First-principles data

crystal, space group, case, functional, remark, result
"Ge(110), each top Ge atom capped by one H, after adsorption of 2.2 HCl nm⁻²", -, lateral cell area of 1.36 nm², r2SCAN+rVV10, "a rebuilt layer, which a real surface needn't reach; from a provisional projection", "mean ICOHP per H–Ge bond, added H with 1 Ge neighbours -6.02 eV; ICOBI bond index of the H–Ge bonds, averaged over added H with Ge coordination number 1 0.93"
breaking of the Si-N bond of the SiN_x model cluster Si(NHSiH3)(NH2)2-NHSiH3 by the H3PO4/H3O⁺ pair in water, -, "associative mechanism, 3 additional explicit waters, preformed etchant complex at 1 mol/L", r2SCAN-D4/SMD//B3LYP-D4, "this method missed its lab check; probably overstates the barrier, as another protonated group would leave first; ωB97M-V's Si-N barriers are far below those from measured etch rates", Gibbs free energy of activation ΔG‡ at 25 °C for the greatest climb from the reactants or any previously reached minimum 41.6 kJ/mol; per-bond log10 TST rate (rate in s⁻¹) for 1 M preassociated etchant at T = 25 °C 5.5
"Mg and Hf co-doped wurtzite AlN (16.7% and 16.7% of cation sites, respectively)", -, "film orientation (0001), +2% biaxial strain, single quasi-random Al32Mg8Hf8N48 supercell, lowest unconstrained path located for switching 48 formula units", r2SCAN+rVV10, not checked against measurements, energy barrier for polarization reversal 53.3 meV per formula unit
"Nb_Si in IrSi(011) (Si termination, depth 2.7 Å)", -, cell edges b₀ < a₀ < c₀, BEEF-vdW on rescaled rev-vdW-DF2 geometries, "the same calculation in rev-vdW-DF2 missed its lab check on pure metals; a whole plane shifted sideways, so it may depend on the slab's size; reference state: a whole plane shifted sideways, so it may depend on the slab's size", ΔE_seg (this site minus the equivalent site at 4.5 Å depth) -0.44 eV
decomposition of surface-bound H2O to surface-bound OH and H on Mo(110) with 1.7 coadsorbed C6H6 per nm², -, simulation cell of 1.75 nm² in the surface plane, rev-vdW-DF2, this method missed its lab check on clean surfaces' barriers; any barrier to entering the layer is left out, transition-state energy referenced to the vapor-phase reactant -0.22 eV
θ-Al2O3, C2/m, "Si on Al's site next to a vacancy of O, charge 0, spin 1/2, on the Al site with 4 O at a mean 1.77 Å and the O site with 3 Al at a mean 1.79 Å, about C1 symmetry, nucleus: O with 1 Si at 1.75 Å and 3 Al at 1.94 to 2.10 Å, 4.46 Å from the atom with the most spin", HSE, -, p contribution to the site's PAW-sphere spin magnetisation 0.021 electrons
gaseous ZrF2I2, -, -, ωB97X-D3(BJ), -, permanent electric dipole moment (μ) 0.36 D
ordered ZnSe0.25S0.75, P-43m, "substitutional bromine impurity at the selenium site, chemically ordered alloy", DD-RSH-CAM + a hydrogenic model with r2SCAN's band mass, this method missed its lab check, trap level Et − Ev (+1/0) 3.67 eV; trap depth Ec − Et (+1/0) 0.03 eV